Simulation summary

At the DFT-r2SCAN level, layered hexagonal (held flat) GaN with Sc on 50% of the cation sites, with the dopants filling whole columns along c (stress-free, Ga24Sc24N48 cell) shows an a-axis lattice constant of 3.525 Å and a cell parameter c of 4.521 Å.
According to DFT-r2SCAN, LuNi2Ge2 [#139] has a cell parameter a of 3.9826 Å and a cell parameter along the c axis of 9.7161 Å.